DFT results

At the r2SCAN ΔSCF level, a defect pair of an O monovacancy and F replacing O in monoclinic ZrO$_2$ (P2$_1$/c) (charge -1, on the O site with 4 Zr at 2.15 to 2.27 Å and the O site with 3 Zr at 2.05 to 2.16 Å, atom: Zr with 5 O at 2.10 to 2.25 Å and 1 F at 2.23 Å, 2.0 Å from the defect) (remark: such values missed their lab check, which had only other elements) shows a Zr 3d BE shift vs. pristine crystal of -2.58 eV, a Zr 3d BE shift due to initial-state effects, relative to the perfect lattice of -1.33 eV and a screening contribution to the Zr 3d binding-energy shift with respect to the pristine crystal of -1.25 eV.
At the HSE06 ΔSCF on r2SCAN geometries level, a defect pair of a native O interstitial and H at an interstitial site in ZrHfO$_4$ (Pc) (polar orthorhombic phase, Hf and Zr in alternate (001) planes, charge +1, on the O site with 2 Zr at 2.04 to 2.16 Å and 1 Hf at 2.13 Å, atom: Zr with 8 O at 2.10 to 2.34 Å, 2.1 Å from the defect) (remark: such values missed their lab check, which had only other elements) shows a Zr 3d BE shift vs. pristine crystal of 0.17 eV.
At the HSE06 ΔSCF level, a Zr atom (bonded to 6 O at 1.99 to 2.20 Å; 2.4 Å from the defect's centre; 3.8 Å into the orthorhombic Hf0.5Zr0.5O2 from the interface) at an O vacancy (charge +2; 3.0 Å into the orthorhombic Hf0.5Zr0.5O2 from the interface) in a stack of amorphous SiO$_2$ with an orthorhombic Hf$_{0.5}$Zr$_{0.5}$O$_2$(100) overlayer (remark: atoms' shifts narrowly missed their lab check; one small model of the interface; the alloy is an ordered stand-in) shows a defect-induced shift in the Zr 3d binding energy of the same atom of 0.46 eV.